DFT results

compound	space group	system	method	remark	result
amorphous SiO2	-	one triplet O2 molecule, at one cell's lowest site, centred 3.03 Å from the nearest atom of the undisturbed glass, closest contact O to O 3.00 Å	PBE0-D3(BJ) on r²SCAN+rVV10 geometries	not checked against measurements; a learned potential made the glass; the search can miss sites where the gas takes an electron or reacts	solution energy (from the free gas, negative if bound) -0.18 eV
RuAl	#221	V_Al–Cl complex, Cl coordination: 8 Ru + 6 Al, vacancy E_f included, Cl ref.: HCl with H₂ evolved, Al ref.: pure element	DFT-r2SCAN	not checked against measurements	solution energy (without zero-point energy) 5.30 eV; solution energy (with zero-point energy) 5.29 eV
TiTaN₂	#141	Moᵢ, alloy with an ordered atomic arrangement	optB86b-vdW on r²SCAN geometries	not checked against measurements	solution energy (against bulk Mo) 8.58 eV
amorphous SiO₂ with one OH group per six Si atoms (Si₃₆O₇₅H₆ model)	-	one Kr atom, lowest-energy interstitial site of one cell, centre 3.26 Å from the nearest pristine host atom, shortest contact with the host Kr···O 3.29 Å	r²SCAN on r²SCAN+rVV10 geometries	not checked against measurements; the glass is a bond-switching model	solution energy (from the free gas, negative if bound) -0.05 eV
NiAl	Pm-3m	Si on Ni's site, rich limits set by the pure elements or spontaneous vacancies, ignoring other compounds	DFT-r2SCAN	not checked against measurements	solution energy (Ni-rich, Si from bulk Si) 2.14 eV; solution energy (Al-rich, Si from bulk Si) 1.08 eV
TiAl	#123	Nᵢ, N absorbed from N₂ gas into its preferred site, coordinated to 2 Al and 4 Ti	r²SCAN+rVV10 on rescaled r²SCAN geometries	not checked against measurements; run without spin, though r2SCAN would give the crystal moments	solution energy (without zero-point energy) -2.43 eV; solution energy (with zero-point energy from r2SCAN) -2.41 eV
hydrogenated amorphous Si network (H₁₂Si₁₀₈) in which 10% of the atoms are H	-	one triplet O2 molecule, lowest-energy interstitial site of one cell, centre 2.8 Å from the nearest pristine host atom, shortest contact with the host O···Si 2.49 Å	r²SCAN+rVV10	not checked against measurements; a learned potential made the glass; the search can miss sites where the gas takes an electron or reacts; for the intact gas, which may also react with the glass; the gas is partly an ion, which semilocal DFT favours; some of the gas's spin passes to the glass	solution energy (from the free gas, negative if bound) 0.05 eV; zero-point correction to the solution energy 0.02 eV
RuSi	#221	V_Si–Cl complex, Cl coordination: 8 Ru + 6 Si, vacancy E_f included, Cl ref.: HCl with H₂ evolved, Si ref.: pure element	DFT-r2SCAN	not checked against measurements	solution energy (without zero-point energy) 5.13 eV; solution energy (with zero-point energy) 5.12 eV
Mg atom dissolved interstitially in amorphous W₂N	-	starting positions at the largest voids, after relaxation, mean over sites	RPBE on r²SCAN geometries	not checked against measurements; a learned potential made the glass; the glass settled further at some sites	solution energy (against bulk Mg) -0.04 eV
OsAl	#221	V_Al–N complex, N coordinated by 2 Al and 3 Os, one Os displaced from its site onto the Al sublattice, vacancy formation energy included, N referenced to N₂ gas and removed Al to elemental Al	PBEsol on rescaled r²SCAN geometries	not checked against measurements	solution energy (without zero-point energy) 3.26 eV; solution energy (with zero-point energy from r2SCAN) 3.30 eV
TiAl₃	#139	Zn_Ti, rich limits from the elemental reference phases or the onset of spontaneous vacancy formation, neglecting secondary compound phases	RPBE on r²SCAN geometries	not checked against measurements	solution energy (Ti-rich, Zn from bulk Zn) 2.25 eV; solution energy (Al-rich, Zn from bulk Zn) 0.70 eV
amorphous MgSiO₃ network	-	one H2 molecule, lowest-energy interstitial site of one cell, centre 2.36 Å from the nearest pristine host atom, shortest contact with the host H···O 2.32 Å	r²SCAN+rVV10	not checked against measurements; a learned potential made the glass	solution energy (from the free gas, negative if bound) 0.03 eV; zero-point correction to the solution energy 0.14 eV
K atom dissolved interstitially in amorphous AlN	-	+1 charge state, Fermi level at the middle of the gap, averaged over supercells using the most stable site in each	DD-PBE0 on r²SCAN geometries	not checked against measurements; a learned potential made the glass; the glass settled further in some cells	solution energy (against a free K atom) 0.20 eV
Ru₂Al₃	#139	V_Ru–N complex, N coordination: 5 Al, incl. E_f(V_Ru) vs. elemental Ru, N source: NH₃, H₂ released	PBEsol on rescaled r²SCAN geometries	not checked against measurements	solution energy (without zero-point energy) 2.87 eV; solution energy (with zero-point energy from r2SCAN) 2.46 eV
Si₄₆N₃₂C₂₆H₂₈ model of a-SiCN:H at 21 at% H	-	one H2O molecule, lowest-energy interstitial site of one cell, centre 2.06 Å from the nearest pristine host atom, shortest contact with the host H···N 1.80 Å	rev-vdW-DF2 on r²SCAN+rVV10 geometries	not checked against measurements; the glass is a bond-switching model; for the intact gas, which may also react with the glass	solution energy (from the free gas, negative if bound) -0.84 eV
a-C:H with 36 at.% H (modeled as C₉₆H₅₄)	-	one CH4 molecule, lowest-energy solute site in one amorphous cell, centred 2.79 Å from the nearest atom of the solute-free host, minimum solute–host separation r(H–H) = 2.20 Å	PBE0-D3(BJ) on r²SCAN+rVV10 geometries	not checked against measurements; the glass is a bond-switching model	solution energy (from the free gas, negative if bound) -0.36 eV
W	#229	H–vacancy complex, H adjacent to 5 W, relative to the vacancy-free host and H₂ gas	RPBE on rescaled r²SCAN geometries	not checked against measurements; it has a very soft mode at the vacancy, so its vibrations are rough	solution energy (with zero-point energy from r2SCAN) 3.07 eV
Pd	#225	C–vacancy complex, 5 Pd in the C coordination shell, counting the energy to form the vacancy, C chemical potential set by diamond	PBEsol on rescaled r²SCAN geometries	not checked against measurements; run without spin, though r2SCAN would give the crystal moments; a site further from the vacancy may bind it more	solution energy (without zero-point energy) 1.78 eV
Tl interstitial in hydrogenated amorphous silicon carbonitride (a-SiCN:H, 39 at.% H)	-	+3 charge state, Fermi level at the middle of the gap, averaged over supercells using the most stable site in each	DD-PBE0 on r²SCAN geometries	not checked against measurements; the glass is a bond-switching model; this method may prefer other sites	solution energy (against a free Tl atom) 3.64 eV
amorphous ZrO2	-	one He atom, at one cell's lowest site, centred 2.43 Å from the nearest atom of the undisturbed glass, closest contact He to Zr 2.48 Å	r²SCAN on r²SCAN+rVV10 geometries	not checked against measurements; a learned potential made the glass	solution energy (from the free gas, negative if bound) 0.24 eV
hydrogenated a-SiC containing 42 atom % H (Si₄₀C₄₄H₆₀ supercell)	-	one Ne atom, lowest-energy interstitial site of one cell, centre 2.93 Å from the nearest pristine host atom, shortest contact with the host Ne···H 2.93 Å	r²SCAN+rVV10	not checked against measurements; the glass is a bond-switching model	solution energy (from the free gas, negative if bound) -0.14 eV; zero-point correction to the solution energy 0.01 eV
Ti₂N	#136	W_Ti, rich limits from the elemental reference phases or the onset of spontaneous vacancy formation, neglecting secondary compound phases	PBEsol on r²SCAN geometries	not checked against measurements	solution energy (Ti-rich, W from bulk W) 1.45 eV; solution energy (N-rich, W from bulk W) -0.76 eV
CoSi₂	#225	Ni_Si	RPBE on r²SCAN geometries	not checked against measurements	solution energy (against bulk Ni and bulk Si) 0.98 eV
amorphous Si₂N₂O network	-	one H2 molecule, lowest-energy interstitial site of one cell, centre 2.7 Å from the nearest pristine host atom, shortest contact with the host H···N 2.36 Å	r²SCAN+rVV10	not checked against measurements; a learned potential made the glass	solution energy (from the free gas, negative if bound) -0.07 eV; zero-point correction to the solution energy 0.10 eV